Computed values

## aqueous [Co(C$_{2}$O$_{4}$)(H$_{2}$O)$_{4}$]⁺ ion, octahedral, singlet, ligand bound by 2 carboxyl O; ligand, in any protonation state: oxalate
B3LYP-D4/C-PCM with 12 explicit outer waters results
average Co–O(carboxyl) bond length: 1.891 Å
d$_{avg}$(Co–OH₂): 1.930 Å
number of H-bonds donated by the solute to the outer waters: 8
number of H-bonds accepted from outer-shell waters: 3

## aqueous [Co(C4H4O4)(H2O)5], octahedral, quartet, ligand bound by 1 carboxyl O; ligand, in any protonation state: succinate
B3LYP-D4/C-PCM with 12 explicit outer waters results
average Co–O(carboxyl) bond length: 2.079 Å
d$_{avg}$(Co–OH₂): 2.145 Å
number of H-bonds donated by the solute to the outer waters: 7
number of H-bonds accepted from outer-shell waters: 8

## aqueous [Co(C$_{2}$H$_{3}$O$_{2}$)(H$_{2}$O)$_{5}$]⁺ ion, octahedral, quartet, ligand bound by 1 carboxyl O; ligand, in any protonation state: acetate
B3LYP-D4/C-PCM with 12 explicit outer waters results
average Co–O(carboxyl) bond length: 2.095 Å
d$_{avg}$(Co–OH₂): 2.141 Å
number of H-bonds donated by the solute to the outer waters: 9
number of H-bonds accepted from outer-shell waters: 4